First-principles data

Q: What does r2SCAN give for NaLiSn2Br6 (R3)?
A: The computed width of the largest electronic gap close to EF is 2.638 eV and the computed energy gap between occupied and unoccupied states is 2.638 eV.